Formula & Space group & Functional & Result & expt. \\
\hline
C$_{16}$H$_{16}$ClNO$_2$S & P$\bar{1}$, triclinic & DFT-HSE06 & calculated least direct gap 3.89 eV; calculated band gap with spin-orbit coupling 3.86 eV & - \\
Ba$_2$P$_7$Cl & P2$_1$/m, monoclinic & r2SCAN+rVV10 & electron mass (along b) 0.41 m_e; electron mass (at 18° from c) 0.70 m_e; electron mass (at 18° from the normal to the bc plane) 1.0 m_e & - \\
Sr$_4$In$_5$Ge$_2$ & P2/m, monoclinic & DFT-r2SCAN & elastic constant (C11) 68.0 GPa; elastic constant (C12) 19.6 GPa; elastic constant (C13) 24.3 GPa; elastic constant (C22) 66.2 GPa; elastic constant (C23) 20.9 GPa; elastic constant (C33) 74.4 GPa & - \\
ZnAl$_{14}$Si & Amm2, orthorhombic & DFT-r2SCAN & volume 15.8 Å³ per atom & - \\
Hf2Ni2Be15 & R-3m & DFT-r2SCAN & permittivity at 633 nm (ε1) -7.1; permittivity at 633 nm (ε2) 17 & - \\
PuH$_2$Br$_6$ & C2/c, monoclinic & r2SCAN+rVV10 shifted to the HSE06 gap & calculated onset above band gap 0.07 eV; onset of direct absorption at 10 per μm 2.13 eV; direct absorption at 589 nm 8.8 per μm; efficiency of an ideal solar cell 0.5 μm thick by direct absorption 27.9 % & - \\
Ca$_2$Ir$_4$InSn$_3$ & P$\bar{4}$m2, tetragonal & DFT-r2SCAN & field gradient Vzz (Ca) 0.90 ×10²¹ V/m²; field gradient's asymmetry (Ca) 0.01; quadrupole coupling size (Ca) 0.883 MHz; highest NQR line (Ca) 0.189 MHz; field gradient Vzz (In) -2.87 ×10²¹ V/m²; field gradient's asymmetry (In) 0.00 & - \\
Cu$_7$Al$_3$ & C2/m, monoclinic & DFT-r2SCAN & states at the Fermi level per eV per atom of its element (Cu 3d) 0.081; states at the Fermi level per eV per atom of its element (Al 3p) 0.38 & - \\
Cs$_3$NiH$_5$ & P4/mbm, tetragonal & r2SCAN shifted to the HSE06 gap & refractive index at 589 nm (across c) 1.83; refractive index at 589 nm (along c) 1.82 & - \\
PbTe$_3$ & Im$\bar{3}$m, cubic & r2SCAN+rVV10 & nearest neighbours (Pb–Te) 3.21 Å & - \\
CaInGe & C2/m, monoclinic & DFT-r2SCAN & nearest neighbours (In–Ge) 2.79 Å; nearest neighbours (Ca–Ge) 3.09 Å & - \\
YPuI$_6$ & C2, monoclinic & r2SCAN+rVV10 & electron mass within layers 21 m_e; electron density of states mass 12 m_e; effective density of conduction states at 300 K 1e+21 per cm³; distance to the next conduction band of its spin 0.00 eV; distance to the conduction bottom of the other spin 1.43 eV; hole density of states mass 20 m_e & - \\
LaCo$_3$Ge$_2$ & P6$_3$/mmc, hexagonal & DFT-r2SCAN & states at the Fermi level 0.91 per eV per atom & - \\
Cs$_2$ZnMnF$_6$ & Fm$\bar{3}$m, cubic & r2SCAN+U shifted to the HSE06 gap & onset of direct absorption at 10 per μm 7.26 eV; direct absorption at 589 nm 0.00 per μm; efficiency of an ideal solar cell 0.5 μm thick by direct absorption 0.0 % & - \\
RhSiTe$_3$ & R$\bar{3}$, rhombohedral & r2SCAN+rVV10 & elastic constant (C15) -6.0 GPa & - \\
Sr2Rh3CuGa4 & P-4m2 & DFT-r2SCAN & mean Bader basin volume (Sr) 17.8 Å³; mean Bader basin volume (Rh) 23.4 Å³; mean Bader basin volume (Cu) 16.6 Å³; mean Bader basin volume (Ga) 16.7 Å³ & - \\
C10H13Cl3N4Ni & Cc & r2SCAN+rVV10 & field gradient Vzz (Ni) 5.14 ×10²¹ V/m²; field gradient's asymmetry (Ni) 0.38; quadrupole coupling size (Ni) 20.2 MHz; highest NQR line (Ni) 10.3 MHz & - \\
CsNaThTe$_3$ & P2$_1$/m, monoclinic & r2SCAN+rVV10 & energy above hull 56 meV/atom; cohesive energy 3.98 eV/atom; density 5.21 g/cm³; formation energy with spin-orbit coupling -1.350 eV/atom & - \\
Pa$_2$O$_2$SeS$_2$ & R$\bar{3}$m, rhombohedral & r2SCAN+rVV10 & energy above hull 18 meV/atom; cohesive energy 6.62 eV/atom; density 7.78 g/cm³; formation energy with spin-orbit coupling -2.600 eV/atom & - \\
C$_{12}$H$_8$O$_4$N$_2$ & P$\bar{1}$, triclinic & r2SCAN+rVV10 & electrons per atom (filled shells, C 2p) 2.5; band centre from the valence band top (filled shells, C 2p) -4.90 eV; electrons per atom (filled shells, H 1s) 0.6; band centre from the valence band top (filled shells, H 1s) -6.04 eV; electrons per atom (filled shells, O 2p) 4.6; band centre from the valence band top (filled shells, O 2p) -4.18 eV & - \\
Yb$_3$Ga$_8$ & Immm, orthorhombic & DFT-r2SCAN & states at the Fermi level per eV per atom of its element (Yb 5d) 0.43; states at the Fermi level per eV per atom of its element (Yb 4f) 0.99; states at the Fermi level per eV per atom of its element (Ga 4s) 0.025; states at the Fermi level per eV per atom of its element (Ga 4p) 0.23 & - \\
MgRuIr$_6$ & P4/mmm, tetragonal & DFT-r2SCAN & absorption of a small sphere in water (400 to 700 nm) 7.5 μm²/μm³; absorption of a small sphere in water (700 to 1350 nm) 1.9 μm²/μm³ & - \\
K3Ag3Sb2 & R-3m & r2SCAN+rVV10 & volume 30.1 Å³ per atom & - \\
half-Heusler LiZnN & - & DFT-r2SCAN & shear modulus 95.2 GPa; Young's modulus 229 GPa; Poisson ratio 0.20; density 4.98 g/cm³; hydrostatic bulk modulus 129 GPa; universal anisotropy index 0.29 & density = 4.61 g/cm³ (antifluorite type) \\